Calculations on Sr2Au4Ga3Al (#115) with r2SCAN meta-GGA yield an energy width ΔE of the hyperbolic window of 0.00 eV and a mean imaginary dielectric constant ε₂ due to interband transitions at wavelengths of 800 to 2500 nm of 38.

With r2SCAN meta-GGA, we obtain for La2AgAl5 (#63) an energy width ΔE of the hyperbolic window of 0.00 eV and a mean imaginary dielectric constant ε₂ due to interband transitions at wavelengths of 800 to 2500 nm of 45.